Relaxed structures from a DFT study of these cases:
- an O vacancy with 2 N in place of 2 O beside it near the interface of amorphous HfO2 on amorphous SiO2
- an O vacancy near the interface of amorphous HfO2 on amorphous SiO2

They can include metastable forms and reference structures, such as a clean host or a free molecule. Learned potentials proposed many of the starting structures, and made any amorphous part.

A periodic cell (Hf40N2O147Si35, charge +2, net moment 2 μB), relaxed in r2SCAN:
224
Lattice="11 0 0 0 11 0 0 0 24.3671" pbc="T T T"
O 3.969 5.824 0.002
O 7.12 3.834 0.102
Hf 8.008 7.541 0.069
Si 7.98 2.455 0.185
Hf 3.392 10.756 0.222
O 1.284 3.222 0.496
O 6.961 1.393 0.936
Hf 4.371 7.568 0.909
O 1.044 8.675 0.892
O 9.326 2.848 1.056
O 6.226 8.2 1.077
Hf 10.811 4.451 1.187
O 9.059 8.957 1.248
O 1.704 0.307 1.326
Hf 7.233 10.23 1.366
Hf 10.797 10.566 1.505
O 8.539 6.427 1.834
O 3.661 9.369 1.833
O 4.059 0.95 1.856
O 8.933 0.295 1.955
Hf 2.351 2.157 2.019
O 0.671 5.933 2.226
O 4.12 3.435 2.526
O 3.4 6.788 2.493
Hf 5.656 2.03 2.724
O 0.07 1.37 2.907
O 5.876 10.883 2.945
O 7.346 3.134 2.977
Hf 1.482 7.761 3.043
O 10.995 9.229 3.046
Hf 9.144 1.973 3.097
O 9.755 4.248 3.133
O 7.467 9.123 3.14
O 1.374 3.519 3.239
Hf 7.832 5.117 3.249
Hf 9.185 8.171 3.151
Hf 3.745 10.519 3.469
O 5.908 5.57 3.644
Hf 3.948 5.176 3.666
O 2.554 1.113 3.887
O 8.094 0.663 4.346
Hf 0.336 5.075 4.276
O 10.817 7.156 4.28
O 2.665 8.854 4.357
O 8.224 6.719 4.491
O 2.127 6.028 4.609
O 5.302 1.763 4.651
Hf 6.726 10.033 4.775
Hf 1.034 2.005 4.862
O 9.901 2.384 5.12
O 9.018 9.142 5.219
O 4.705 10.161 5.172
O 3.777 3.899 5.304
O 6.094 8.152 5.427
O 0.166 0.221 5.545
O 7.535 4.447 5.489
O 4.41 6.298 5.568
O 1.175 3.861 5.737
Hf 6.484 6.231 5.807
O 10.076 5.359 5.896
Hf 4.064 8.382 6.032
Hf 9.107 0.424 6.052
Hf 9.656 7.406 6.062
Hf 4.358 2.221 6.314
Hf 9.053 3.691 6.514
Hf 2.651 5.15 6.527
O 2.315 1.584 6.579
O 7.238 10.703 6.671
O 0.306 8.169 7.061
Hf 0.792 10.196 7.068
O 8.345 1.903 7.223
O 8.033 6.888 7.2
O 2.669 9.578 7.338
O 4.775 0.557 7.507
O 3.191 6.939 7.511
O 5.797 2.856 7.653
O 9.809 10.366 7.719
O 1.022 5.631 7.829
O 5.011 8.732 7.81
O 3.307 3.688 7.942
O 10.993 3.054 8.043
O 5.788 5.735 8.059
Hf 6.692 0.961 8.169
O 8.893 4.513 8.345
Hf 1.799 2.235 8.46
Hf 1.587 7.511 8.58
O 0.893 0.411 8.677
Hf 3.985 10.322 8.907
Hf 7.694 6.018 9.035
Hf 10.773 4.667 9.223
Hf 4.741 7.282 9.186
Hf 5.007 3.939 9.319
O 6.057 10.387 9.46
O 3.238 1.264 9.582
O 8.321 0.931 9.726
O 3.155 8.475 9.659
O 0.429 8.915 9.706
Hf 10.151 10.769 9.705
O 6.663 7.564 9.945
O 3.796 5.687 9.953
O 9.475 6.381 10.019
O 5.846 2.126 10.168
O 6.873 4.472 10.153
O 1.01 6.253 10.187
O 1.315 3.545 10.277
O 9.141 9.22 10.639
Hf 7.837 2.677 10.728
O 9.715 3.518 10.823
Hf 7.202 9.398 10.78
Hf 10.624 7.652 11.029
O 3.849 3.599 11.119
O 10.775 0.82 11.236
O 4.078 10.526 11.166
Hf 4.083 1.65 11.488
Hf 2.419 5.15 11.459
O 4.639 7.966 11.716
Hf 0.246 2.612 11.804
Si 3.903 9.393 12.268
O 7.125 10.653 12.255
O 1.15 7.124 12.382
O 2.253 1.692 12.519
O 7.726 2.161 12.573
N 7.211 8.152 12.703
O 0.875 4.385 12.796
O 2.452 9.383 12.915
O 5.292 1.358 13.046
O 3.256 5.666 13.147
N 9.879 7.687 13.145
Si 5.566 7.947 13.122
Si 6.84 0.935 13.214
O 4.953 9.387 13.562
Si 0.427 7.217 13.827
O 0.315 2.418 13.947
Si 8.382 7.824 13.959
Si 1.686 1.513 14.066
O 5.414 6.705 14.072
O 9.505 4.148 14.318
O 1.137 0.034 14.365
Si 0.171 4.229 14.398
Si 4.181 5.688 14.429
Si 1.904 9.631 14.435
O 8.053 6.369 14.559
O 7.382 0.548 14.691
O 4.808 4.236 14.702
O 0.3 5.895 14.665
O 0.88 8.439 14.764
O 8.425 9.103 14.92
O 2.841 1.94 15.08
Si 8.469 4.938 15.282
O 3.074 9.654 15.509
Si 8.239 10.568 15.649
O 7.177 4.03 15.692
O 3.562 6.279 15.809
O 0.736 3.893 15.908
O 9.652 0.206 16.089
Si 5.607 3.804 16.054
O 5.085 2.31 16.423
Si 3.498 1.963 16.581
O 9.25 5.366 16.606
Si 3.482 10.006 17.031
O 0.609 1.514 17.058
O 7.544 10.308 17.052
O 5.063 9.836 17.161
O 3.228 0.566 17.321
Si 1.054 3.075 17.258
O 5.077 4.732 17.28
Si 4.229 6.12 17.295
O 2.673 3.086 17.419
Si 10.25 0.756 17.5
O 5.364 7.219 17.626
O 2.651 9.032 17.996
Si 6.332 10.14 18.076
O 9.327 1.884 18.245
Si 9.054 5.736 18.152
O 7.774 6.655 18.345
O 3.077 6.399 18.397
O 0.292 3.574 18.609
O 10.365 6.537 18.614
O 10.497 10.587 18.599
Si 6.433 7.337 18.841
O 6.212 0.42 19.045
O 8.807 4.374 18.973
Si 2.724 7.844 19.093
O 6.673 8.911 19.062
Si 9.817 3.138 19.17
O 1.332 7.726 19.852
Si 10.806 7.261 19.979
Si 9.963 10.201 20.095
O 3.842 8.3 20.179
O 9.92 8.594 20.24
O 5.92 6.729 20.253
O 8.494 10.81 20.317
Si 7.054 0.528 20.424
O 7.226 2.095 20.735
O 9.739 2.796 20.765
O 10.628 6.185 21.188
Si 4.78 7.436 21.179
O 10.945 10.825 21.23
Si 8.354 2.824 21.627
O 6.237 10.84 21.63
O 3.845 6.292 21.82
O 7.847 4.317 21.983
O 5.467 8.421 22.279
O 1.064 1.776 22.584
Si 0.45 0.257 22.689
O 2.634 4.07 22.747
O 5.259 4.255 22.663
Si 10.69 6.545 22.765
Si 6.143 9.794 22.831
Si 3.901 5.106 22.926
O 1.072 7.427 22.893
O 8.464 2.028 23.057
Si 6.747 4.69 23.121
O 1.72 10.193 23.098
O 9.469 7.477 23.16
Si 2.05 2.735 23.44
O 6.836 6.224 23.531
O 7.521 9.49 23.648
O 10.679 5.279 23.799
Si 1.654 8.618 23.762
O 10.473 0.026 23.924
O 3.275 8.582 23.885
O 3.184 1.792 24.091
O 5.303 10.482 24.056

A periodic cell (Hf40N2O147Si35), relaxed in r2SCAN:
224
Lattice="11 0 0 0 11 0 0 0 24.3671" pbc="T T T"
O 7.033 3.697 0.07
Hf 8.041 7.354 0.133
Si 7.958 2.36 0.184
Hf 3.33 10.792 0.204
O 1.207 3.26 0.545
O 0.829 8.774 0.616
Hf 4.334 7.624 0.871
O 6.987 1.272 0.957
O 9.293 2.785 1.047
Hf 10.598 4.598 1.145
O 1.666 0.312 1.248
O 6.25 8.006 1.187
O 9.025 8.731 1.381
Hf 10.832 10.48 1.407
O 8.712 5.846 1.485
Hf 7.245 10.097 1.463
O 4.009 0.921 1.847
O 3.449 9.304 1.867
O 8.983 0.151 1.988
Hf 2.266 2.14 2.045
O 0.656 5.887 2.242
O 3.454 6.734 2.446
O 4.162 3.407 2.515
Hf 5.655 1.98 2.713
O 0.135 1.377 2.875
O 5.828 10.818 2.943
O 7.37 3.053 2.974
O 0.192 9.204 3.005
Hf 9.215 1.898 3.097
O 9.816 4.132 3.197
Hf 7.91 5.011 3.219
Hf 1.635 7.692 3.162
O 7.507 9.14 3.278
O 1.489 3.47 3.357
Hf 9.327 8.334 3.374
Hf 3.731 10.478 3.49
O 5.995 5.545 3.634
Hf 4.028 5.135 3.663
O 2.543 1.036 3.89
Hf 0.399 5.027 4.273
O 8.365 6.713 4.329
O 10.941 7.159 4.346
O 8.154 0.623 4.368
O 2.752 8.786 4.442
O 2.202 6.013 4.55
O 5.356 1.73 4.65
Hf 6.682 10.112 4.846
Hf 1.11 1.998 4.953
O 9.984 2.33 5.138
O 4.688 10.194 5.216
O 3.866 3.908 5.3
O 9.235 9.147 5.283
O 7.645 4.463 5.451
O 4.49 6.314 5.549
O 6.169 8.192 5.469
O 0.26 0.202 5.664
Hf 6.553 6.244 5.733
O 1.264 3.886 5.763
O 10.16 5.335 5.907
Hf 9.175 0.387 6.095
Hf 9.83 7.347 6.133
Hf 4.138 8.395 6.131
Hf 4.452 2.246 6.354
Hf 9.131 3.652 6.543
Hf 2.732 5.185 6.542
O 2.413 1.64 6.596
O 7.293 10.688 6.705
O 8.116 6.858 7.084
O 0.374 8.177 7.139
O 8.369 1.893 7.176
Hf 0.829 10.209 7.24
O 3.199 7.011 7.441
O 2.734 9.673 7.374
O 4.87 0.586 7.527
O 5.875 2.918 7.646
O 1.103 5.65 7.806
O 9.814 10.388 7.806
O 0.016 3.097 7.946
O 3.383 3.764 7.937
O 5.077 8.78 7.883
O 5.837 5.813 8.056
Hf 6.756 0.988 8.242
O 8.899 4.427 8.383
Hf 1.837 2.286 8.476
Hf 1.687 7.523 8.65
O 0.879 0.514 8.771
Hf 7.757 6.065 8.944
Hf 4.068 10.386 8.983
Hf 10.852 4.696 9.186
Hf 5.056 4.06 9.309
Hf 4.905 7.432 9.368
O 3.333 1.353 9.503
O 6.119 10.463 9.558
O 8.427 1.119 9.683
O 3.183 8.529 9.656
O 0.473 8.961 9.709
O 9.611 6.437 9.817
O 6.934 7.628 9.832
Hf 10.092 10.795 9.81
O 3.874 5.826 9.976
O 5.927 2.246 10.12
O 1.364 3.545 10.187
O 6.904 4.622 10.169
O 1.098 6.247 10.179
Hf 7.941 2.879 10.636
O 9.142 9.221 10.737
O 9.832 3.677 10.85
Hf 10.658 7.642 11.012
O 3.896 3.715 11.098
Hf 7.136 9.35 11.05
O 4.008 10.685 11.215
O 10.762 0.881 11.297
O 5.093 8.404 11.295
Hf 4.172 1.76 11.43
Hf 2.555 5.341 11.58
Hf 0.339 2.665 11.76
Si 4.211 9.427 12.207
O 7.278 10.964 12.161
O 2.314 1.724 12.39
O 1.267 7.004 12.355
O 7.78 2.5 12.502
O 1.139 4.311 12.86
N 7.277 8.17 12.869
O 2.804 9.052 12.884
O 5.373 1.615 12.982
N 9.928 7.316 13.004
Si 6.936 1.228 13.096
O 3.645 6.002 13.089
Si 8.383 7.132 13.423
O 5.188 9.754 13.485
Si 0.443 7.047 13.758
Si 1.766 1.427 13.909
O 0.388 2.317 13.891
Si 6.235 8.683 14.112
O 1.388 10.888 14.13
O 9.637 4.023 14.309
Si 2.057 9.428 14.275
Si 0.305 4.138 14.424
O 7.895 5.955 14.371
Si 4.427 6.095 14.486
O 7.432 0.955 14.613
O 5.421 7.38 14.612
O 0.896 8.366 14.583
O 5.183 4.662 14.68
O 0.502 5.779 14.704
O 2.848 1.954 14.957
O 7.198 9.396 15.242
Si 8.528 4.718 15.254
O 3.123 9.438 15.47
Si 7.775 10.859 15.729
O 7.296 3.83 15.848
O 3.522 6.262 15.844
O 0.703 3.726 15.959
Si 5.673 3.894 16.025
O 5.034 2.414 16.24
O 9.351 10.946 16.161
Si 3.5 1.938 16.443
O 9.293 5.385 16.498
O 0.474 1.304 16.993
Si 3.439 9.912 16.968
O 7.058 0.212 17.129
O 3.264 0.499 17.107
Si 1.008 2.841 17.251
O 5.071 4.722 17.304
Si 4.201 6.104 17.313
O 4.987 9.706 17.265
O 2.624 2.901 17.41
Si 10.078 0.609 17.463
O 5.315 7.223 17.643
O 2.556 9.036 17.988
Si 9.06 5.69 18.053
Si 6.224 10.252 18.1
O 9.235 1.804 18.204
O 7.695 6.468 18.25
O 3.059 6.393 18.432
O 0.303 3.336 18.634
O 10.297 6.583 18.555
O 7.035 8.938 18.592
O 10.312 10.492 18.615
Si 6.512 7.412 18.698
O 8.879 4.323 18.877
Si 9.782 3.026 19.131
Si 2.68 7.85 19.085
O 5.871 0.121 19.411
O 1.275 7.721 19.82
Si 10.75 7.257 19.941
Si 9.83 10.169 20.133
O 6.042 7.035 20.207
O 3.789 8.337 20.179
O 9.867 8.567 20.31
O 8.332 10.701 20.405
Si 6.906 0.427 20.61
O 7.12 2.014 20.739
O 9.635 2.711 20.724
O 10.565 6.155 21.12
Si 4.794 7.495 21.136
O 10.82 10.905 21.191
Si 8.273 2.747 21.609
O 3.929 6.247 21.685
O 7.765 4.238 21.961
O 6.216 10.901 21.966
O 5.407 8.419 22.337
Si 0.387 0.342 22.634
O 0.971 1.873 22.575
O 5.184 4.204 22.68
Si 10.683 6.569 22.684
O 1.046 7.502 22.69
O 2.57 4.122 22.759
Si 3.865 5.13 22.87
O 1.691 10.294 22.941
O 8.427 1.96 23.036
Si 6.128 9.706 23.016
Si 6.686 4.607 23.124
O 9.436 7.443 23.145
Si 1.961 2.801 23.481
O 6.811 6.144 23.51
Si 1.581 8.711 23.578
O 10.765 5.307 23.699
O 3.186 8.664 23.84
O 7.522 9.361 23.762
O 10.43 0.065 23.876
O 3.116 1.808 24.046
O 3.925 5.935 24.264
O 5.29 10.261 24.312

A periodic cell (Hf40N2O147Si35, charge +1, net moment 1 μB), relaxed in r2SCAN:
224
Lattice="11 0 0 0 11 0 0 0 24.3671" pbc="T T T"
O 7.014 3.708 0.053
Hf 8.02 7.377 0.102
Si 7.952 2.381 0.163
Hf 3.285 10.793 0.216
O 1.165 3.268 0.547
O 0.76 8.747 0.532
O 6.991 1.284 0.947
Hf 4.314 7.63 0.876
O 9.282 2.812 1.035
Hf 10.591 4.641 1.125
O 6.23 8.035 1.189
O 1.598 0.301 1.254
Hf 10.789 10.411 1.312
O 8.7 5.858 1.447
O 9.017 8.745 1.369
Hf 7.238 10.118 1.461
O 3.963 0.924 1.857
O 3.39 9.299 1.887
O 9.007 0.169 1.976
Hf 2.213 2.138 2.051
O 0.646 5.92 2.248
O 4.178 3.418 2.512
O 3.45 6.743 2.467
Hf 5.645 1.992 2.696
O 0.171 1.512 2.919
O 5.808 10.831 2.931
O 7.366 3.063 2.961
O 0.198 9.201 2.966
Hf 9.23 1.925 3.075
O 9.813 4.165 3.189
Hf 7.9 5.017 3.162
Hf 1.65 7.713 3.184
O 7.52 9.185 3.282
O 1.562 3.542 3.376
Hf 9.331 8.356 3.374
Hf 3.709 10.494 3.5
O 5.983 5.555 3.611
Hf 4.006 5.124 3.658
O 2.54 1.056 3.915
Hf 0.397 5.059 4.27
O 8.34 6.726 4.292
O 8.166 0.652 4.36
O 10.936 7.187 4.364
O 2.739 8.808 4.483
O 5.367 1.738 4.647
O 2.201 6.043 4.58
Hf 6.674 10.165 4.835
Hf 1.104 2.046 4.951
O 9.972 2.373 5.155
O 4.676 10.22 5.225
O 3.862 3.926 5.321
O 9.245 9.159 5.287
O 7.623 4.476 5.435
O 6.174 8.241 5.457
O 0.25 0.242 5.636
O 4.51 6.339 5.558
Hf 6.573 6.288 5.642
O 1.25 3.918 5.786
O 10.149 5.364 5.902
Hf 9.173 0.437 6.094
Hf 9.836 7.377 6.147
Hf 4.155 8.41 6.138
Hf 4.45 2.252 6.341
Hf 9.102 3.701 6.518
O 2.408 1.652 6.617
Hf 2.731 5.205 6.555
O 7.292 10.734 6.699
O 8.1 6.858 7.072
O 8.376 1.933 7.201
O 0.375 8.216 7.155
Hf 0.84 10.251 7.201
O 2.73 9.658 7.413
O 4.862 0.603 7.537
O 3.236 7.013 7.487
O 5.867 2.934 7.646
O 1.096 5.697 7.819
O 9.839 10.423 7.794
O 5.087 8.796 7.9
O 0.055 3.11 8.017
O 3.378 3.785 7.967
O 5.813 5.807 8.146
Hf 6.753 1.034 8.23
O 8.934 4.464 8.377
Hf 1.858 2.306 8.496
Hf 1.701 7.564 8.652
O 0.915 0.509 8.766
Hf 7.755 6.058 8.938
Hf 4.049 10.398 8.984
Hf 10.87 4.725 9.209
Hf 5.066 4.073 9.329
Hf 4.907 7.422 9.366
O 3.342 1.356 9.543
O 6.122 10.486 9.547
O 8.42 1.094 9.698
O 3.209 8.544 9.703
O 0.479 8.977 9.75
O 6.941 7.632 9.842
Hf 10.13 10.812 9.798
O 9.596 6.45 9.875
O 3.872 5.836 10.028
O 5.941 2.248 10.128
O 6.939 4.611 10.19
O 1.111 6.297 10.194
O 1.393 3.605 10.252
Hf 7.964 2.865 10.648
O 9.143 9.246 10.728
O 9.841 3.69 10.873
Hf 7.132 9.406 10.936
Hf 10.656 7.673 11.024
O 3.916 3.722 11.136
O 4.04 10.676 11.242
O 10.78 0.908 11.285
O 5.151 8.397 11.349
Hf 4.182 1.763 11.451
Hf 2.546 5.319 11.579
Hf 0.35 2.683 11.793
Si 4.221 9.416 12.229
O 7.271 10.873 12.235
O 2.324 1.734 12.41
O 1.173 6.977 12.4
O 7.822 2.428 12.503
N 7.265 8.146 12.846
O 1.129 4.312 12.929
O 2.813 9.002 12.887
O 5.399 1.594 12.993
Si 6.954 1.188 13.119
O 3.613 6 13.114
N 9.867 7.418 13.082
Si 8.348 6.995 13.374
O 5.165 9.744 13.544
Si 0.401 7.062 13.823
Si 1.772 1.402 13.921
O 0.399 2.298 13.927
O 7.8 5.717 14.1
Si 6.221 8.697 14.149
O 1.386 10.857 14.089
Si 2.068 9.412 14.276
O 9.64 3.948 14.42
Si 0.304 4.117 14.476
Si 4.43 6.058 14.488
O 5.503 7.311 14.538
O 7.451 0.929 14.636
O 0.908 8.36 14.629
O 5.152 4.613 14.689
O 0.396 5.779 14.744
O 2.861 1.88 14.982
Si 8.462 4.681 15.226
O 7.284 9.35 15.192
O 3.144 9.441 15.459
Si 7.836 10.827 15.727
O 7.274 3.776 15.849
O 3.595 6.308 15.871
O 0.742 3.74 16.007
Si 5.654 3.835 16.03
O 9.41 10.905 16.127
O 5.058 2.344 16.232
O 9.03 5.654 16.379
Si 3.527 1.877 16.461
O 0.524 1.271 16.957
Si 3.473 9.868 16.97
O 7.103 0.124 17.121
O 3.321 0.45 17.154
O 5.026 9.619 17.238
Si 1.058 2.801 17.268
O 5.054 4.653 17.308
Si 4.273 6.083 17.339
Si 10.143 0.555 17.437
O 2.67 2.858 17.418
O 5.469 7.121 17.639
Si 9.07 5.71 17.995
O 2.575 8.994 17.97
Si 6.242 10.194 18.099
O 9.286 1.717 18.199
O 3.152 6.396 18.463
O 10.374 6.521 18.472
O 8.951 4.233 18.594
O 7.8 6.444 18.583
O 7.052 8.903 18.637
O 10.368 10.421 18.57
O 0.365 3.247 18.667
Si 6.553 7.377 18.802
Si 9.812 2.981 19.079
Si 2.694 7.838 19.097
O 5.88 0.1 19.379
O 1.279 7.675 19.792
Si 10.752 7.215 19.882
Si 9.847 10.133 20.085
O 3.758 8.371 20.212
O 9.867 8.528 20.246
O 5.979 7.039 20.275
O 8.355 10.694 20.354
Si 6.923 0.409 20.577
O 7.118 1.998 20.709
O 9.597 2.781 20.677
O 10.534 6.133 21.077
O 10.836 10.886 21.137
Si 4.736 7.517 21.187
Si 8.244 2.769 21.578
O 3.856 6.277 21.726
O 7.708 4.251 21.927
O 6.232 10.88 21.931
O 5.36 8.43 22.388
Si 0.377 0.34 22.585
O 0.945 1.878 22.558
Si 10.66 6.579 22.635
O 1.022 7.517 22.611
O 5.145 4.226 22.679
O 2.535 4.127 22.776
Si 3.822 5.14 22.892
O 1.685 10.303 22.918
O 8.421 1.994 23.011
Si 6.099 9.729 23.021
Si 6.651 4.62 23.11
O 9.406 7.447 23.103
Si 1.919 2.804 23.484
O 6.785 6.155 23.509
Si 1.56 8.708 23.522
O 10.765 5.34 23.678
O 10.395 0.051 23.806
O 7.495 9.384 23.77
O 3.152 8.663 23.851
O 3.063 1.808 24.07
O 3.899 5.933 24.294
O 5.252 10.305 24.3

A periodic cell (Hf40N2O147Si35, charge +2), relaxed in r2SCAN:
224
Lattice="11 0 0 0 11 0 0 0 24.3671" pbc="T T T"
O 7.02 3.698 0.086
Hf 8.019 7.373 0.09
Si 7.955 2.368 0.175
Hf 3.272 10.768 0.222
O 0.76 8.703 0.503
O 1.163 3.269 0.585
Hf 4.323 7.62 0.868
O 6.997 1.268 0.964
O 9.286 2.803 1.049
Hf 10.573 4.641 1.114
O 6.236 8.034 1.2
O 1.573 0.271 1.267
Hf 10.769 10.344 1.263
O 9.026 8.741 1.364
O 8.707 5.856 1.452
Hf 7.237 10.104 1.459
O 3.952 0.896 1.874
O 3.367 9.274 1.895
O 9.028 0.157 1.981
Hf 2.204 2.098 2.057
O 0.648 5.889 2.265
O 4.161 3.4 2.523
O 3.458 6.727 2.465
Hf 5.643 1.978 2.693
O 0.192 1.546 2.938
O 5.808 10.813 2.934
O 7.368 3.046 2.974
O 0.207 9.173 2.953
Hf 9.227 1.913 3.076
O 9.813 4.154 3.2
Hf 7.902 5.006 3.161
Hf 1.669 7.702 3.184
O 7.531 9.172 3.28
Hf 9.338 8.338 3.37
O 1.554 3.498 3.468
Hf 3.713 10.47 3.505
Hf 4.022 5.12 3.649
O 5.99 5.548 3.619
O 2.526 1.013 3.923
Hf 0.382 5.062 4.271
O 8.356 6.708 4.296
O 8.168 0.638 4.362
O 10.948 7.176 4.372
O 2.754 8.784 4.496
O 5.367 1.729 4.643
O 2.21 6.015 4.578
Hf 6.68 10.149 4.831
Hf 1.099 1.987 4.973
O 9.984 2.348 5.162
O 4.683 10.216 5.237
O 3.871 3.916 5.323
O 9.248 9.145 5.285
O 7.631 4.466 5.436
O 6.179 8.226 5.459
O 4.511 6.331 5.562
O 0.255 0.193 5.652
Hf 6.583 6.27 5.656
O 1.289 3.911 5.797
O 10.173 5.341 5.921
Hf 9.175 0.403 6.094
Hf 9.845 7.37 6.146
Hf 4.174 8.411 6.144
Hf 4.465 2.239 6.341
Hf 9.102 3.672 6.522
O 2.426 1.632 6.611
Hf 2.8 5.226 6.562
O 7.291 10.717 6.699
O 8.113 6.843 7.066
O 8.393 1.905 7.202
O 0.389 8.19 7.156
Hf 0.828 10.23 7.244
O 3.284 7.015 7.511
O 2.721 9.64 7.452
O 4.873 0.593 7.55
O 5.889 2.916 7.643
O 1.155 5.684 7.812
O 9.824 10.39 7.805
O 0.086 3.157 7.866
O 5.103 8.804 7.907
O 3.405 3.772 7.956
O 5.832 5.8 8.114
Hf 6.769 1.014 8.239
O 8.932 4.426 8.386
Hf 1.879 2.296 8.488
Hf 1.726 7.561 8.65
O 0.863 0.553 8.768
Hf 7.766 6.05 8.929
Hf 4.079 10.383 9.003
Hf 10.874 4.718 9.188
Hf 5.076 4.064 9.326
Hf 4.928 7.412 9.361
O 3.344 1.341 9.524
O 6.145 10.473 9.567
O 8.431 1.111 9.695
O 3.227 8.53 9.716
O 0.499 8.983 9.723
O 9.63 6.455 9.8
O 6.956 7.615 9.846
Hf 10.104 10.82 9.811
O 3.896 5.826 10.016
O 5.94 2.248 10.127
O 1.367 3.55 10.181
O 6.936 4.617 10.187
O 1.113 6.265 10.178
Hf 7.963 2.878 10.649
O 9.152 9.231 10.727
O 9.854 3.684 10.838
Hf 10.654 7.676 10.988
Hf 7.142 9.372 10.993
O 3.898 3.711 11.116
O 4.045 10.674 11.234
O 10.76 0.89 11.312
O 5.139 8.394 11.341
Hf 4.186 1.758 11.452
Hf 2.578 5.328 11.588
Hf 0.355 2.667 11.773
Si 4.224 9.418 12.236
O 7.286 10.914 12.205
O 2.325 1.73 12.394
O 1.215 7.016 12.36
O 7.815 2.458 12.506
O 1.137 4.328 12.872
N 7.273 8.169 12.874
O 2.81 9.026 12.89
O 5.398 1.603 12.987
N 9.883 7.358 13.014
Si 6.957 1.209 13.119
O 3.634 6.017 13.102
Si 8.342 7.037 13.392
O 5.181 9.754 13.531
Si 0.415 7.072 13.779
Si 1.786 1.424 13.921
O 0.413 2.324 13.903
O 1.396 10.885 14.108
O 7.831 5.796 14.204
Si 6.231 8.701 14.158
O 9.639 3.967 14.336
Si 2.063 9.431 14.28
Si 0.301 4.121 14.441
Si 4.429 6.076 14.498
O 7.44 0.936 14.632
O 5.474 7.343 14.583
O 0.882 8.381 14.587
O 5.16 4.635 14.685
O 0.422 5.785 14.692
O 2.871 1.936 14.966
Si 8.493 4.666 15.229
O 7.265 9.374 15.226
O 3.127 9.43 15.468
Si 7.833 10.848 15.741
O 7.279 3.785 15.841
O 3.541 6.291 15.85
O 0.727 3.759 15.974
Si 5.658 3.868 16.037
O 9.41 10.953 16.119
O 5.043 2.384 16.259
O 9.181 5.493 16.416
Si 3.508 1.917 16.464
O 0.504 1.319 16.972
Si 3.463 9.899 16.969
O 7.132 0.164 17.148
O 3.26 0.481 17.125
O 5.029 9.72 17.203
Si 1.031 2.852 17.264
O 5.068 4.718 17.301
Si 4.2 6.099 17.334
Si 10.117 0.608 17.443
O 2.645 2.904 17.412
O 5.302 7.226 17.67
Si 9.028 5.707 18.007
O 2.599 9.009 17.983
Si 6.238 10.24 18.104
O 9.265 1.788 18.19
O 7.665 6.45 18.308
O 3.05 6.369 18.443
O 10.274 6.593 18.495
O 0.322 3.333 18.643
O 7.012 8.925 18.638
O 10.325 10.469 18.573
Si 6.488 7.401 18.744
O 8.888 4.303 18.765
Si 9.789 3.028 19.107
Si 2.669 7.83 19.09
O 5.869 0.136 19.389
O 1.242 7.72 19.776
Si 10.716 7.257 19.892
Si 9.829 10.171 20.092
O 6.008 7.02 20.247
O 3.752 8.318 20.209
O 9.843 8.569 20.281
O 8.341 10.729 20.378
Si 6.904 0.434 20.594
O 7.102 2.021 20.743
O 9.612 2.751 20.704
O 10.515 6.151 21.069
O 10.847 10.914 21.125
Si 4.76 7.484 21.168
Si 8.256 2.764 21.598
O 3.896 6.239 21.725
O 6.211 10.887 21.943
O 7.74 4.249 21.968
O 5.374 8.412 22.371
Si 0.382 0.341 22.577
O 0.95 1.877 22.589
Si 10.67 6.571 22.626
O 1.043 7.494 22.588
O 5.16 4.191 22.707
O 2.546 4.115 22.804
Si 3.842 5.118 22.901
O 1.689 10.296 22.919
O 8.424 1.978 23.031
Si 6.09 9.719 23.014
Si 6.661 4.603 23.134
O 9.427 7.443 23.123
Si 1.918 2.805 23.516
O 6.782 6.142 23.529
Si 1.571 8.687 23.497
O 10.774 5.328 23.67
O 10.389 0.03 23.785
O 3.158 8.652 23.846
O 7.487 9.378 23.771
O 3.045 1.804 24.13
O 3.914 5.923 24.298
O 5.239 10.281 24.305
